At the HSE level, Y2ScInN4 (Pmmm, no. 47) (on the lattice of Y2ScGaN4) shows a calculated band gap of 1.79 eV.

At the PET-OMat-S (machine-learned potential) level, Mg2Hf2Mn (I4/mmm, no. 139) shows a shear modulus (Hill average) of 28.84 GPa, a Young's modulus (Hill average) of 75.93 GPa, an elastic constant C11 of 164.9 GPa, an elastic constant C12 of 29.22 GPa, an elastic constant C13 of 54.30 GPa and an elastic constant C33 of 65.58 GPa.

At the rSCAN level, AlBiTe (Cmc21, no. 36) shows a density of states within about 0.2 eV of the Fermi level of 0.204 states/eV per atom.

According to HSE, CuAg3Cd2Ge2S2Te6 (P1, no. 1) (at 4 GPa) has a longest distance from Cd to its first shell of neighbours of 2.810 Å and a change in volume of -7.463 %.

According to HSE, Mo4IrCoSi2 (P-4m2, no. 115) has a volume of 13.9 Å³/atom.

At the PBEsol+D3(BJ) level, MgZnSe2 (P-6m2, no. 187) shows an elastic constant C44 of 24.64 GPa, a Poisson's ratio (Hill average) of 0.378, a longitudinal speed of sound in a polycrystal of 4.274 km/s, a transverse speed of sound in a polycrystal of 1.892 km/s and an elastic Debye temperature of 225.7 K.

At the MACE-MPA-0 (machine-learned potential) level, LaHfBiO6 (P312, no. 149) (remark: without LO-TO splitting) shows a highest zone-center phonon frequency of 621 cm-1.

At the MACE-MPA-0 (machine-learned potential) level, Cu2CdGeTe4 (P1, no. 1) shows a bulk modulus of 38 GPa.

At the r²SCAN level, Hf2TiVO8 (Pmmm, no. 47) (remark: doubtful: the run may have ended in a false, metastable or unconverged electronic or spin state) shows a density of states within about 0.4 eV of the Fermi level of 0.233 states/eV per atom, a spin polarisation near the Fermi level of 99.95 %, a largest spin moment on one atom of 1.038 μB and an energy relative to the Imm2 order of 20.08 meV/atom.

According to GGA-PBEsol, TaPb2 (P6222, no. 180) has a density of states within about 0.2 eV of the Fermi level of 0.496 states/eV per atom.

According to rSCAN, HfPtNi4 (F-43m, no. 216) has a calculated band gap of 0.00 eV.

According to r²SCAN, Cu2MnZrS4 (Fmm2, no. 42) has a volume of 20.3 Å³/atom.